Compound  Symmetry  Case  Method  Remark  Result
orthorhombic O3 Si1 Zn1  Ibam, #72  uniaxial ε_[001] = +2%, ε_⊥ = 0  PET-OMat-S (machine-learned potential)  -  strain-induced change in total energy 5.093 meV/atom; tension-positive uniaxial stress 5.641 GPa
NaGaTe2  P-4m2  -1% biaxial strain in the (001) plane  PET-OMat-S (machine-learned potential)  -  strain-induced change in total energy 0.997 meV/atom; half-trace of the in-plane stress tensor (compression negative) -0.457 GPa
trigonal In2 Sn7  P-31m, #162  under biaxial strain of -0.5% in the (0001) plane  r2SCAN meta-GGA  doubtful  strain-induced change in total energy 0.343 meV/atom
MgSnP2O8  C2/m  +0.5% biaxial strain in the (010) plane  MACE-MPA-0 (machine-learned potential)  -  strain-induced change in total energy 0.244 meV/atom; half-trace of the in-plane stress tensor (compression negative) 0.644 GPa
tetragonal Cd1 Ga1 Ge1 In1 N4  I-4, #82  uniaxial strain ε = -2% along [100]  MACE-MPA-0 (machine-learned potential)  -  strain-induced change in total energy 1.767 meV/atom; tension-positive uniaxial stress -2.006 GPa
cubic Cl6 Cs1 Na1 Rb1 Y1  F-43m, #216  under biaxial strain of -1.6% in the (001) plane  DFT-LDA  -  strain-induced change in total energy 3.738 meV/atom; half-trace of the in-plane stress tensor (compression negative) -1.435 GPa
Mg4Ge3Se5Te2  R3m  -3% biaxial strain in the (0001) plane, other dimensions held  MACE-MPA-0 (machine-learned potential)  -  strain-induced change in total energy 18.45 meV/atom; half-trace of the in-plane stress tensor (compression negative) -4.467 GPa
monoclinic ordered KInS1.5Te0.5  C2, #5  under biaxial strain of +2% in the (010) plane  r2SCAN meta-GGA  -  strain-induced change in total energy 3.037 meV/atom; half-trace of the in-plane stress tensor (compression negative) 0.782 GPa
Fe2Si  P-3m1  +0.8% uniaxial strain along [0001]  DFT-LDA  -  strain-induced change in total energy 0.868 meV/atom; tension-positive uniaxial stress 3.221 GPa
monoclinic C7H4Cl2O  P21, #4  +3% (001) biaxial strain, out-of-plane dimension fixed  r²SCAN+D3(BJ)  -  strain-induced change in total energy 1.598 meV/atom; half-trace of the in-plane stress tensor (compression negative) 0.625 GPa
tetragonal Co1 Ni1 P1  P4/nmm, #129  under biaxial strain of -3% in the (100) plane  OFR2  -  strain-induced change in total energy 25.30 meV/atom; half-trace of the in-plane stress tensor (compression negative) -13.23 GPa
rhombohedral Al1 Nb3 Ti1 W3  R3, #146  uniaxial strain ε = +1.5% along [11-20]  MACE-MPA-0 (machine-learned potential)  -  strain-induced change in total energy 1.750 meV/atom; tension-positive uniaxial stress 2.247 GPa
orthorhombic In3 S4  Cmmm, #65  uniaxial strain ε = -1% along [010]  BEEF-vdW  doubtful  strain-induced change in total energy 0.584 meV/atom
tetragonal Ge2 Mn2 U1  I4/mmm, #139  +3.6% (001) biaxial strain, out-of-plane dimension fixed  HSE06 hybrid DFT  doubtful  strain-induced change in total energy 26.01 meV/atom; half-trace of the in-plane stress tensor (compression negative) 5.257 GPa
tetragonal Ba1 F2  P4/nmm, #129  uniaxial strain ε = -1.5% along [110]  r2SCAN meta-GGA  -  strain-induced change in total energy 0.586 meV/atom; tension-positive uniaxial stress -0.705 GPa
monoclinic As2 O2 S1  C2, #5  under biaxial strain of +4.5% in the (001) plane  PET-MAD-S 1.6+D3(BJ) (machine-learned potential)  -  strain-induced change in total energy 17.58 meV/atom; half-trace of the in-plane stress tensor (compression negative) 2.974 GPa
tetragonal As1 Br2 Pb4 Sb1  I-4m2, #119  under biaxial strain of +1.5% in the (001) plane  MS0  -  strain-induced change in total energy 3.723 meV/atom; half-trace of the in-plane stress tensor (compression negative) 1.266 GPa
orthorhombic ordered Ba0.5Ca0.5Al2Se2Te2  C222, #21  uniaxial strain ε = +1.5% along [010]  PET-OMAD-S (machine-learned potential)  -  strain-induced change in total energy 0.758 meV/atom; tension-positive uniaxial stress 0.538 GPa
monoclinic Al1 Ga1 Ni3 Zn2  C2/m, #12  under biaxial strain of -1.6% in the (010) plane  PET-OMAD-S (machine-learned potential)  -  strain-induced change in total energy 5.864 meV/atom; half-trace of the in-plane stress tensor (compression negative) -4.741 GPa
cubic Fe1 In1 Nb1 Ru1  F-43m, #216  +3% (001) biaxial strain, out-of-plane dimension fixed  r2SCAN meta-GGA  -  strain-induced change in total energy 39.17 meV/atom; half-trace of the in-plane stress tensor (compression negative) 12.89 GPa
theta-TaN  P-6m2, #187  -3.6% (10-10) biaxial strain, out-of-plane dimension fixed  HSE06 hybrid DFT  -  strain-induced change in total energy 91.37 meV/atom; half-trace of the in-plane stress tensor (compression negative) -41.49 GPa
monoclinic Ag1 Bi1 Ni3 Sb2  Cm, #8  uniaxial strain ε = +1.5% along [001]  PET-MAD-S 1.6 (machine-learned potential)  -  strain-induced change in total energy 1.154 meV/atom; tension-positive uniaxial stress 1.339 GPa
rhombohedral Ga1 In1 O4 Zn1  R3m, #160  under biaxial strain of +1.5% in the (11-20) plane  PET-OMat-S (machine-learned potential)  -  strain-induced change in total energy 3.854 meV/atom; half-trace of the in-plane stress tensor (compression negative) 3.400 GPa
orthorhombic Au1 Hf1 Ni2 Zr1  Cmmm, #65  under biaxial strain of -1% in the (001) plane  PET-OMat-S (machine-learned potential)  -  strain-induced change in total energy 1.628 meV/atom; half-trace of the in-plane stress tensor (compression negative) -1.560 GPa